amorphous indium-zinc oxide (1:2 In:Zn), In atom (with a share of the trapped electrons; neighbours O at 2.14, 2.16, 2.21 and 2.21 Å; H at 2.37 Å; nearest metal In at 3.00 Å; 2.37 Å from the defect) at an O vacancy holding one H (charge -1; as H on metal; the missing O was bonded to 2 In and 2 Zn; nearest metals Zn at 1.9 Å, Zn at 2.0 Å, In at 2.2 Å, In at 2.4 Å and Zn at 3.3 Å) / r²SCAN (remark: such values missed their lab check, which had only other elements; a learned potential made the glass; it may ionize in a larger cell; metals trap two of the electrons, and in HSE06 such forms are almost never as stable as charge +1) / ¹¹⁵In quadrupolar coupling constant C_Q: 219 MHz / electric-field-gradient (EFG) asymmetry η: 0.13
interstitial Mg in 42% H a-SiC:H, net charge +1, Fermi energy at midgap, cell average over ground-state sites / HSE06 on r2SCAN geometries (remark: not checked against measurements; the glass is a bond-switching model; charge or spin leaves the guest in some cells) / solution energy relative to an isolated Mg atom: 0.65 eV
α-quartz SiO₂, Hf_Si, q = 0 / r²SCAN / Bader effective charge of an individual O atom at a distance of 3.9 Å from the defect center: -1.61 e
4H-SiC (P63mc), F on C's site, 4H polytype, charge 0, spin 1/2, on the quasi-cubic site of C, about Cs symmetry, nucleus: Si with 4 C at 1.89 to 1.90 Å, 2.65 Å from the atom with the most spin, mean of 2 alike / DD-PBE0 on HSE06 geometries (remark: the isotropic part lacks core polarization) / ²⁹Si isotropic hyperfine coupling constant: -12.1 MHz / ²⁹Si anisotropic hyperfine parameter b (with A∥ = a + 2b): -1.73 MHz
bulk LaF3 (P-3c1), etch reaction LaF3(s) + C2H6(g) → LaF2(C2H5)(g) + HF(g) / rev-vdW-DF2//r2SCAN+rVV10 (remark: only r2SCAN+rVV10 has a lab check's verdict) / ΔE_rxn per atom removed (overall reaction): 6.67 eV
(001)-(2×1) surface of Si₀.₂₅Ge₀.₇₅, hydrogen-terminated away from the reaction site, reaction SiHCl3(g) → SiHCl2* + Cl* (dissociative adsorption) at the two atoms of one dimer (bare Si and bare Si), cell cross-section 2.51 nm² parallel to the surface / RPBE//r2SCAN+rVV10 (remark: not checked against measurements; one random arrangement of the alloy) / ΔE_ads before reaction (negative if bound): 0.27 eV / reaction energy ΔE, separated reactants → product: -1.49 eV
interstitial W inside the layer in free-standing monolayer WSe2 (2H) under 2% biaxial compression / rev-vdW-DF2 (remark: the same atoms are lower as another defect; such values missed their lab check) / acceptor ionization energy (0/−1): 1.71 eV / E_c − ε(0/−1): -0.16 eV / (0/-1) charge transition level relative to the vacuum level: -3.53 eV / ε(−1/−2) − E_v: 2.21 eV / E_c − ε(−1/−2): -0.67 eV / (-1/-2) charge transition level relative to the vacuum level: -3.02 eV
alpha-SnO (#129), F_O, using elemental reference phases for the atomic chemical potentials / rev-vdW-DF2 with HSE06 band edges (remark: an unsure finite-size correction; not checked against measurements) / midgap formation energy: -0.21 eV / thermodynamically stable charge state at E_F = E_VBM + E_g/2: 1 e
P21/c-phase HfO₂ with 3.12% of cation sites Gd, 3.12% of cation sites Sc and 1.56% of O sites vacant to compensate charge, cell and ions relaxed to zero stress, single Hf₃₀GdScO₆₃ SQS cell / r²SCAN (remark: not checked against measurements) / mean electronic dielectric constant: 4.51
electron-induced heterolytic cleavage TaO(NH₂)₂ → Ta(NH₂)₂⁺ + O⁻ in the gas phase / PBE0-D3(BJ)//ωB97X-D3(BJ) (remark: not checked against measurements; a ground state's spin is unsure) / 0 K thermochemical threshold energy: 13.06 eV
Ru at the coincidence interface of Cu(001) with TiN(001), one solute atom per 0.83 nm², matched at 13:9 surface cells, rotated by 33.7°, TiN strained by 1.5% and 1.5% / GGA-PBEsol (remark: the same calculation in r2SCAN missed its lab check; an idealized interface, with no sites tried inside the TiN) / free-surface minus interface segregation energy per solute atom (Rice-Wang, negative = embrittling), with the solute on the TiN fracture surface: 3.12 eV
Nb (#229), cleavage fracture on (110) planes, split where the atomic layer spacing is 2.34 Å / r²SCAN (remark: not checked against measurements) / Griffith work of fracture after relaxation in a 1×1 in-plane cell (both fracture surfaces together): 4.43 J m-2 / rigid decohesion energy (sum over both surfaces, no relaxation): 4.53 J m-2 / theoretical cohesive strength for rigid-block separation: 25.4 GPa / opening displacement at peak traction: 0.8 Å / unrelaxed work of separation per bond broken: 0.55 eV